a 4-atom Rh nanocluster on the (101) face of α-cristobalite SiO2 carrying 2.4 Me3SiO groups/nm² and 2.4 OH groups/nm² was studied in r2SCAN+rVV10 (remark: this method missed its lab check; reactions weren't searched for, so a lower one may exist), where its energy of a form that breaks surface bonds, relative to the lowest intact form equals -0.22 eV. Within r2SCAN+rVV10, a 1T-HfS2-monolayer-supported Mo4 cluster (remark: this method missed its lab check; reactions weren't searched for, so a lower one may exist) is found to have an energy of a form that breaks surface bonds, relative to the lowest intact form of -0.43 eV. Within r2SCAN+rVV10, Mo_5 on Ru(0001)-(2×2)-O (0.25 ML, hcp sites) (remark: the slab's magnetism may be an artefact; this method missed its lab check; reactions weren't searched for, so a lower one may exist) is found to have an energy of a form that breaks surface bonds, relative to the lowest intact form of -6.75 eV. Within r2SCAN+rVV10, In_5 supported on Si(100)(2×1)-H, two H per dimer (one on each dimer atom) (remark: this method missed its lab check; reactions weren't searched for, so a lower one may exist) is found to have an energy of a form that breaks surface bonds, relative to the lowest intact form of -0.34 eV. monolayer MoSe2 with an adsorbed Ni_4 cluster was studied in r2SCAN+rVV10 (remark: this method missed its lab check; reactions weren't searched for, so a lower one may exist), where its energy of a form that breaks surface bonds, relative to the lowest intact form equals -1.92 eV. Within r2SCAN+rVV10, Ni5 cluster on freestanding monolayer MoS2 with one in 16 top S atoms missing (remark: this method missed its lab check; reactions weren't searched for, so a lower one may exist) is found to have an energy of a form that breaks surface bonds, relative to the lowest intact form of -0.68 eV. a 5-atom W cluster on Al(111) was studied in r2SCAN+rVV10 (remark: this method missed its lab check; reactions weren't searched for, so a lower one may exist), where its energy of a form that breaks surface bonds, relative to the lowest intact form equals -4.64 eV.